Computed values

crystal  space group  theory  r2SCAN gap without the coupling [eV]
La₂AcO₄Br  P4/mmm  r2SCAN  3.15
CsPbYO₃  P2₁/m  r2SCAN  3.01
Cs₂AuCl₅  I4mm  r2SCAN  1.01
Rb₂HfF₆  P-3m1  r2SCAN  8.18
CaSnSe2  R-3m  r2SCAN  1.25
Pb₂O₃  R-3  r2SCAN  2.04
C₆H₁₆CaN₁₄O₁₀  P-1  r2SCAN  1.65
K₂NaInCl₄  P2/m  r2SCAN  3.37
Sr₂GeCl₆  P2₁/c  r2SCAN  3.93
C₁₀H₁₄O  Cmc2₁  r2SCAN  3.86
AgC₂N₂H₄S  P-1  r2SCAN  3.42
ZrGeSeS₃  Cmc2₁  r2SCAN  0.85